Calculated properties

r2SCAN run on interstitial O in a stack of amorphous HfO2 between TiN(001) electrodes with 5.2 more O per nm², 9.4 Å from the electrode's outer plane at interface 2, in the amorphous HfO2, 8.6×10¹³ per cm² (remark: one site in one model) finished: defect charge state with E_F aligned to the electrode Fermi level = -2 e, number of electrons transferred from the defect to the electrode (Bader) = -0.62, q_B(O), the net Bader charge = -1.33 e, shortest bond length of the O atom, to Hf = 2.12 Å
HSE06 run on La-for-Zr substitution in a monoclinic ZrO2(010) stack with TiN(001) electrodes on both sides and 5.5 extra O per nm², interface #1, 5.9 Å from the electrode's outermost atomic layer, in the monoclinic phase of ZrO2, CN = 7 (O), 9.2×10¹³/cm² (remark: one site in one model) finished: defect charge state with E_F aligned to the electrode Fermi level = -1 e, number of electrons transferred from the defect to the electrode (Bader) = -0.30, shortest bond length of the La atom, to O = 2.22 Å, q_B(La), the net Bader charge = 2.18 e